According to r2SCAN, Sr₂GeMnO₆ (P-3m1) (at 6 GPa) (remark: not the ground state) has a net moment of 0.30 μB/atom.

According to PBEsol, Ga₄PAs₃ (Fmm2) has a density of 5.048 g/cm³ and a mean distance to the nearest neighbour of 2.398 Å.

At the PBE0 level, SiGe₅N₈ (I-4) (+1.5% (001) biaxial strain) shows a computed smallest direct gap of 4.279 eV.

At the mBJ level, Ge3Si3N8 (Pm) (-1.5% biaxial strain in the (100) plane) (remark: doubtful) shows a hole mass (harmonic mean over directions) of 5.774 m_e.